## VMn₂Co₃ in Cmmm
r2SCAN results
minimum vanadium–cobalt bond distance d_min: 2.44 Å
minimum manganese–cobalt bond distance d_min: 2.48 Å

## PdSc₇Br₁₂ in R-3
r2SCAN+rVV10 results
minimum palladium–scandium bond distance d_min: 2.54 Å
minimum scandium–bromine bond distance d_min: 2.72 Å

## MnGaICl₄ in C2/m
r2SCAN+U+rVV10 results
minimum gallium–chlorine bond distance d_min: 2.12 Å
minimum manganese–chlorine bond distance d_min: 2.48 Å
minimum manganese–iodine bond distance d_min: 2.71 Å

## Fe(NH₃)₃F₃ in P2₁/c
r2SCAN+U+rVV10 results
minimum nitrogen–hydrogen bond distance d_min: 1.02 Å
minimum hydrogen–fluorine bond distance d_min: 1.80 Å
minimum iron–fluorine bond distance d_min: 1.93 Å

## UOs₄P₁₂ in Im-3
r2SCAN results
P–P nearest-neighbor distance: 2.31 Å
minimum osmium–phosphorus bond distance d_min: 2.35 Å
minimum uranium–phosphorus bond distance d_min: 3.09 Å

## Y5Zn2 in C2/c
r2SCAN results
minimum yttrium–zinc bond distance d_min: 2.85 Å

## KSn5Br11 in C2/m
r2SCAN+rVV10 results
minimum tin–bromine bond distance d_min: 2.78 Å
minimum potassium–bromine bond distance d_min: 3.51 Å

## C₁₆H₁₃NO₅S₂Se in P2₁
r2SCAN+rVV10 results
minimum carbon–sulfur bond distance d_min: 1.71 Å
minimum carbon–selenium bond distance d_min: 1.85 Å

## Mn₃Sb(PO₄)₄ in Cm
r2SCAN+U results
minimum phosphorus–oxygen bond distance d_min: 1.49 Å
minimum manganese–oxygen bond distance d_min: 1.87 Å
minimum antimony–oxygen bond distance d_min: 1.95 Å

## C15H13BrO4 in P-1
r2SCAN+rVV10 results
minimum carbon–hydrogen bond distance d_min: 1.08 Å
minimum carbon–oxygen bond distance d_min: 1.20 Å
C–C nearest-neighbor distance: 1.33 Å
minimum carbon–bromine bond distance d_min: 1.91 Å

## Cs₂Pu₃O₆ in C2/m
r2SCAN+U results
minimum plutonium–oxygen bond distance d_min: 2.24 Å
minimum cesium–oxygen bond distance d_min: 3.13 Å

## Na3La2NpTe6 in C2/m
r2SCAN+rVV10 results
minimum neptunium–tellurium bond distance d_min: 3.17 Å
minimum lanthanum–tellurium bond distance d_min: 3.22 Å
minimum sodium–tellurium bond distance d_min: 3.23 Å

## Sc₂Ru₅Si₃ in Cmc2₁
r2SCAN results
minimum ruthenium–silicon bond distance d_min: 2.34 Å
minimum scandium–silicon bond distance d_min: 2.70 Å
minimum scandium–ruthenium bond distance d_min: 2.72 Å

## Ba₂SnGeSe₅ in Cmc2₁
r2SCAN+rVV10 results
minimum germanium–selenium bond distance d_min: 2.37 Å
minimum tin–selenium bond distance d_min: 2.67 Å
minimum barium–selenium bond distance d_min: 3.23 Å

## Ca₃MnO₄ in Cmmm
r2SCAN+U results
minimum manganese–oxygen bond distance d_min: 2.32 Å
minimum calcium–oxygen bond distance d_min: 2.35 Å

## CsPu(SO₄)₂ in P-1
r2SCAN results
minimum sulfur–oxygen bond distance d_min: 1.45 Å
minimum plutonium–oxygen bond distance d_min: 2.35 Å
minimum cesium–oxygen bond distance d_min: 3.16 Å